{"compound": "4H-SiC", "system": "chlorine-arsenic pair (Cl_C–As_Si), 4H polytype, -1 charge state, spin-1/2, both on h sites (C and Si), roughly C1 symmetry", "method": "r2SCAN on HSE06 geometries", "total spin population on the As atoms [electrons]": 0.00, "total spin population on the C atoms [electrons]": 0.30, "total spin population on the Cl atoms [electrons]": 0.02, "total spin population on the Si atoms [electrons]": 0.68}
{"compound": "zinc-blende GaAs", "space_group": "F-43m", "system": "As on Ga's site next to O on As's site, charge 0, spin 1/2, about C3v symmetry", "method": "hybrid DFT (HSE06)", "remark": "this charge is never the stable one; the cell is far too small for this state", "total spin population on the As atoms [electrons]": 0.45, "total spin population on the Ga atoms [electrons]": 0.51, "total spin population on the O atoms [electrons]": 0.04}